| Crystal | System | Functional | Remark | Result |
|---|---|---|---|---|
| amorphous InZnO_x (In/Zn = 1/5) | In atom (bonded to 5 O at 2.06 to 2.37 Å), defect-free, quenched sample 4 | HSE06 on r2SCAN geometries | such values missed their lab check, which had only other elements; a learned potential made the glass | ¹¹⁵In NQCC (C_Q) -271 MHz |
| amorphous InZnO_x (In/Zn = 2/1) | In atom (bonded to 5 O at 2.09 to 2.18 Å), defect-free, quenched sample 5 | HSE06 on r2SCAN geometries | such values missed their lab check, which had only other elements; a learned potential made the glass | ¹¹⁵In NQCC (C_Q) 164 MHz |
| amorphous InGaO_x (In/Ga = 2/1) | In atom (bonded to 6 O at 2.07 to 2.35 Å), defect-free, quenched sample 4 | r2SCAN | such values missed their lab check, which had only other elements; a learned potential made the glass | ¹¹⁵In NQCC (C_Q) 228 MHz; EFG asymmetry parameter η 0.42 |
| amorphous In-Ga oxide (In:Ga = 1:2) | In atom (bonded to 6 O at 2.10 to 2.36 Å), defect-free, quenched sample 7 | HSE06 on r2SCAN geometries | such values missed their lab check, which had only other elements; a learned potential made the glass | ¹¹⁵In NQCC (C_Q) 262 MHz |